Computed values

Crystal, Case, Theory, Remark, Result
"W(110)-(2×1)-O (0.5 ML, threefold hollow sites)", "reaction Ru(tmm)(CO)3 → Ru(tmm)(CO)2* + CO* (Ru(tmm)(CO)3 = tricarbonyl(trimethylenemethane)ruthenium), 1.13 nm² cell", RPBE//r2SCAN+rVV10, not checked against measurements, ΔE_rxn (separated reactants → adsorbed products) 1.25 eV
amorphous Si3N4 with 4.3 NH2 and 4.3 NH per 100 Å² of surface, "reaction N-H* + MoCl5 → N-MoCl4* + HCl at a full inhibitor layer of phenol (bound by phenol → C6H5O* + H*; 1.7 per nm²), 1.16 nm² cell, gas at 10 Pa", transition-state theory on optB88-vdW//r2SCAN+rVV10, not checked against measurements; its edge-sharing tetrahedra may be unusually reactive; one patch of a glass that a learned potential made; the slab has a lower form; with estimated vibrations, "log10(net TOF / s⁻¹) at 250 °C, without competing reactions 3.3; log10(net TOF / s⁻¹) at 400 °C, without competing reactions 3.0; log10(net TOF / s⁻¹) at 550 °C, without competing reactions 2.1"
bare TiN(100), "reaction Ru(EtCp)(NC4H4) → Ru(NC4H4)* + EtCp* (Ru(EtCp)(NC4H4) = (ethylcyclopentadienyl)(pyrrolyl)ruthenium), 1.16 nm² cell", rev-vdW-DF2//r2SCAN+rVV10, r2SCAN+rVV10 missed its lab check on barriers; crowded by its periodic images, apparent barrier (transition state vs. separated reactants) 0.23 eV; greatest barrier out of a local minimum on the reaction path 2.54 eV
"Si(100)-(2×1), with one H on each dimer atom, carrying the product of Mo(MeCp)(CO)2(NO) → Mo(MeCp)(CO)(NO)* + CO", "reaction MoH(MeCp)(CO)(NO)* + H2 → MoH2(CO)(NO)* + MeCpH, 1.18 nm² cell", HSE06-D3(BJ)//r2SCAN+rVV10, not checked against measurements, "ΔE, separated reactants → separated products 3.04 eV; ΔE, separated reactants → separated products, annealed surface 2.23 eV"
amorphous SiO2 with 4.1 OH/nm², "bis(hexafluoroacetylacetonato)copper adsorbed on a full inhibitor layer of (dimethylamino)trimethylsilane (bound by SiMe3(NMe2) + H* → SiC3H9* + C2H7N; 2.8 per nm²), 1.45 nm² cell", transition-state theory on HSE06-D3(BJ)//r2SCAN+rVV10, not checked against measurements; crowded by its periodic images; one patch of a glass that a learned potential made; the slab has a lower form; with estimated vibrations, Arrhenius activation energy for molecular desorption (250 °C) 0.63 eV; common logarithm of k_des in s⁻¹ for the molecularly adsorbed species leaving intact at 150 °C 10.9; common logarithm of k_des in s⁻¹ for the molecularly adsorbed species leaving intact at 250 °C 12.4
amorphous HfO2 with 6.7 OH/nm², "reaction C4H11O3Si* + H2O → Si(nBu)(OH)3 + OH* at a full inhibitor layer of butyltrihydroxysilane (bound by Si(nBu)(OH)3 + OH* → SiC4H11O3* + H2O; 4.2 per nm²), 1.19 nm² cell, gas at 10 Pa", transition-state theory on ωB97M-V//r2SCAN+rVV10, r2SCAN+rVV10 missed its lab check on layers' densities and losses; a higher saddle may lie on the way; a lower path may exist; one patch of a glass that a learned potential made; the loss may only thin the layer; the reference surface relaxed to a lower form, "log10(net TOF / s⁻¹) at 150 °C, without competing reactions -7.0; log10(net TOF / s⁻¹) at 250 °C, without competing reactions -3.8; log10(net TOF / s⁻¹) at 350 °C, without competing reactions -2.1; log10(net TOF / s⁻¹) at 450 °C, without competing reactions -1.6"
amorphous Al2O3 with 7.2 OH/nm², "reaction [C5H7O2]* + MoO2Cl2 → Cl* + [C5H7O2]MoO2Cl* at a full inhibitor layer of acetylacetone (enol) (bound by Hacac + OH* → C5H7O2* + H2O; 3.6 per nm²), less one molecule per cell,, 1.11 nm² cell, gas at 10 Pa", transition-state theory on r2SCAN+rVV10, "not checked against measurements; a surface atom is drawn up, over an unknown barrier; from a constrained structure, not a true saddle; one patch of a glass that a learned potential made; the slab has a lower form; the top may be a constrained point on the way into the layer; with estimated vibrations", log10(A / s⁻¹) for the reaction from the adsorbed state at 400 °C 11.3
uncovered cubic TaN(100) in a distorted form, "reaction Ru(EtCp)(dmpd) → C14H19Ru* + H* (by C-H scission, with the H going to the surface's N; Ru(EtCp)(dmpd) = (2,4-dimethylpentadienyl)(ethylcyclopentadienyl)ruthenium), 1.54 nm² cell", r2SCAN+rVV10, this method missed its lab check on barriers; a higher saddle may lie on the way; a structure isn't fully relaxed; crowded by its periodic images; its electronic state is in doubt; the adsorbed molecule has a nearly broken bond; the ideal slab's distortion is peculiar to this cell, ΔE‡ (from the adsorbed state) 1.67 eV
amorphous Ta2O5 with 4.7 OH/nm², "H2 adsorbed on a full inhibitor layer of ethanol (bound by EtOH + OH* → C2H5O* + H2O; 4.7 per nm²), 1.27 nm² cell, gas at 10 Pa", transition-state theory on r2SCAN+rVV10, this method missed its lab check on layers' densities and losses; one patch of a glass that a learned potential made; the slab has a lower form, "log₁₀ of the equilibrium fractional surface coverage of the undissociated molecule at 250 °C, reactions excluded -7.6"
bare Cu(111), "HfCl4 adsorbed on a full inhibitor layer of phenol (bound by phenol → C6H5O* + ½ H2; 4.7 per nm²), 1.48 nm² cell", optB88-vdW//r2SCAN+rVV10, not checked against measurements, "molecular adsorption energy, E(surface + molecule) − E(surface) − E(molecule) -0.52 eV"
wurtzite CoO(0001) with 5.7 bridging OH per nm² (a model of cobalt's native oxide), "reaction O-H* + SiMe2(NMe2)2 → O-SiMe2(NMe2)* + HNMe2 (SiMe2(NMe2)2 = bis(dimethylamino)dimethylsilane), 1.40 nm² cell", rev-vdW-DF2//r2SCAN+rVV10, not checked against measurements; this method nearly closes the oxide's gap, "ΔE_rxn (separated reactants → adsorbed products) -1.40 eV; ΔE, separated reactants → separated products -1.04 eV; reaction energy for desorption of the gaseous product 0.36 eV"
clean (0001) surface of ruthenium, "reaction Ru(acac)2(CO)2 → Ru(acac)2(CO)* + CO* (Ru(acac)2(CO)2 = bis(acetylacetonato)dicarbonylruthenium) at a full inhibitor layer of acetylacetone (enol) (bound by Hacac → C5H7O2* + ½ H2; 2.5 per nm²), 1.57 nm² cell, gas at 10 Pa", transition-state theory on optB88-vdW//r2SCAN+rVV10, "not checked against measurements; a higher saddle may lie on the way; from a constrained structure, not a true saddle; other bonds change too; the product can fall back, so it assumes a further step that takes 1 s; with estimated vibrations", "log10(net TOF / s⁻¹) at 150 °C, without competing reactions -18.1; log10(net TOF / s⁻¹) at 250 °C, without competing reactions -17.7; log10(net TOF / s⁻¹) at 350 °C, without competing reactions -17.3"
bare Mo(110), "reaction C3H10NSi* → CH3* + C2H7NSi* at a full inhibitor layer of hexamethyldisilazane (bound by SiMe3(NHSiMe3) → SiC3H10N* + SiC3H9*; 1.3 per nm²), 1.54 nm² cell", r2SCAN+rVV10, this method missed its lab check on layers' densities and losses; the products may lie far above their lowest places, ΔE_rxn (adsorbed products) -0.58 eV
clean (0001) surface of cobalt, "reaction RuCpEt(CO)2 → C9H9O2Ru* + H* (by C-H scission; RuCpEt(CO)2 = dicarbonyl(cyclopentadienyl)(ethyl)ruthenium), 0.84 nm² cell", r2SCAN+rVV10, not checked against measurements, ΔE_rxn (separated reactants → adsorbed products) -2.07 eV
"a-Si2N2O (NH2: 1.7 nm⁻², OH: 3.4 nm⁻², NH: 3.4 nm⁻²)", "reaction N-H* + RuCp2 → N-Ru(C5H5)* + CpH (RuCp2 = bis(cyclopentadienyl)ruthenium), 1.18 nm² cell", optB88-vdW//r2SCAN+rVV10, not checked against measurements; its edge-sharing tetrahedra may be unusually reactive; one patch of a glass that a learned potential made; the slab has a lower form, "ΔE_rxn (separated reactants → adsorbed products) 0.66 eV; ΔE, separated reactants → separated products 2.36 eV; reaction energy for desorption of the gaseous product 1.71 eV"
"hydroxylated rutile SnO2(110) surface, terminal OH density 4.7 nm⁻² and bridging OH density 4.7 nm⁻²", "MoCl5 adsorbed on a full inhibitor layer of (dimethylamino)trimethylsilane (bound by SiMe3(NMe2) + H* → SiC3H9* + C2H7N; 2.3 per nm²), less one molecule per cell,, 1.29 nm² cell", transition-state theory on rev-vdW-DF2//r2SCAN+rVV10, not checked against measurements; sensitive to the slab's thickness; with estimated vibrations, Arrhenius activation energy for molecular desorption (400 °C) 1.13 eV; common logarithm of k_des in s⁻¹ for the molecularly adsorbed species leaving intact at 250 °C 6.7; common logarithm of k_des in s⁻¹ for the molecularly adsorbed species leaving intact at 400 °C 9.1; common logarithm of k_des in s⁻¹ for the molecularly adsorbed species leaving intact at 550 °C 10.7